LaHfP2 (R-3m) by AM05 -> θD from the mean sound velocity 356.1 K
Pt3Ni5 (P4/mmm) by PET-OMat-S (machine-learned potential) -> lowest optical phonon frequency at Γ (imaginary shown as negative) 59.66 cm⁻¹
Zr5Cu3 (P4/mmm) by r²SCAN -> unit-cell parameter a 3.210 Å, cell length c 14.59 Å, ρ_calc 7.144 g/cm³, mean nearest-neighbour distance 2.843 Å, min. Zr–1NN distance 2.817 Å, longest Zr bond length in the first coordination shell 3.469 Å
SrRuS3 (Pnma) by r²SCAN (remark: doubtful) -> E_form -1.04 eV atom⁻¹